Task: estimate the r2SCANh result for CaCd₁₁Zn₄S₁₆ [I4̄2m].
Answer: calculated bandgap 2.46 eV

Q: What does r2SCANh give for MgV₂O₅ [Cmcm]?
A: The net magnetic moment μ is 0.00 μ_B/atom.